Simulation summary

Within r2SCAN, Al2As3In4P3 (P3m1) is found to have a hole mass (harmonic mean over directions) of 0.181 m_e, a shear modulus (Hill average) of 35.50 GPa, a Young's modulus (Hill average) of 90.82 GPa, an elastic constant C11 of 122.5 GPa and an elastic constant C12 of 44.54 GPa.
Within rVV10, C3H3N7O3 (P-1) ((100) in-plane biaxial strain of -1.6%) (remark: doubtful) is found to have a hole mass (harmonic mean over directions) of 3.511 m_e.
Br2IPbRb (Cmc2_1) was studied in AM05 (remark: doubtful), where its hole mass (harmonic mean over directions) equals 0.827 m_e.
C10H14O4Pt (P-1) was studied in rVV10 (remark: doubtful), where its hole mass (harmonic mean over directions) equals 2.320 m_e.